When InGa3PAs2Sb (Pm) is calculated with hybrid DFT (HSE06) (remark: doubtful: the step to a band edge, which was taken from another method's bands, may not hold here), the calculated electronic band gap is 0.00 eV. We ran r²SCAN+rVV10 on a (100) film of lanthanum nickel silicide (LaNi2Si2) (roughly 8 angstroms thick, using the ordered phase's crystallographic axes, outermost lanthanum atoms replaced by yttrium) and found that its calculated electronic band gap is 0.00 eV.